{"formula": "InGaZnO4 quenched into the amorphous state at 270 K ps⁻¹", "case": "O atom (bonded to 1 In, 2 Ga and 1 Zn at 1.92 to 2.15 Å), defect-free, melt-quenched sample 4", "xc": "HSE06 on r2SCAN geometries", "remark": "such values missed their lab check; a learned potential made the glass", "¹⁷O C_Q [MHz]": -1.29}
{"formula": "amorphous Ga2O3", "case": "O atom (bonded to 3 Ga; 2.89 Å from the defect) at an O vacancy (charge 0; the missing O was bonded to 3 Ga; nearest metals Ga at 1.4 Å, Ga at 1.5 Å, Ga at 2.3 Å, Ga at 3.2 Å and Ga at 3.6 Å)", "xc": "r²SCAN", "remark": "such values missed their lab check; a learned potential made the glass", "¹⁷O C_Q [MHz]": 3.91, "electric-field-gradient (EFG) asymmetry η": 0.41}
{"formula": "amorphous In-Ga-Zn oxide (In:Ga:Zn = 1:3:2)", "case": "O atom (bonded to 1 In, 1 Ga and 1 Zn; 2.84 Å from the defect) at interstitial H (charge +1; as a hydroxyl; nearest metals Zn at 2.4 Å, Zn at 2.5 Å, In at 2.6 Å, Zn at 2.7 Å and Zn at 3.0 Å)", "xc": "r²SCAN", "remark": "such values missed their lab check; a learned potential made the glass; the sign means little, as η is near 1", "¹⁷O C_Q [MHz]": 4.69, "electric-field-gradient (EFG) asymmetry η": 0.90}
{"formula": "amorphous In-Ga-Zn oxide (In:Ga:Zn = 4:2:3)", "case": "O atom (bonded to 3 In and 1 Zn; 3.54 Å from the defect) at interstitial H (charge -1; as H on metal; nearest metals In at 1.8 Å, In at 2.0 Å, Ga at 2.1 Å, In at 2.6 Å and In at 3.5 Å)", "xc": "r²SCAN", "remark": "such values missed their lab check; a learned potential made the glass; usually not the lowest form at this charge; the sign means little, as η is near 1", "¹⁷O C_Q [MHz]": 2.83, "electric-field-gradient (EFG) asymmetry η": 0.94}